First-principles data

Crystal; Symmetry; System; Functional; Result
SrMgPF; No. 129; -; mBJ; median optical transition energy E_med 5.601 eV
Ag2CuNi; Cmm2; 2 + 2 superlattice; DFT-PBEsol; Ni–neighbour distance averaged over the 11 closest atoms 2.599 Å
L10 VPt; -; -; DFT-PBEsol; ΔHf -0.59 eV/atom
Co2Ag; No. 139; -; DFT-PBEsol; magnetization M 1.07 μB/atom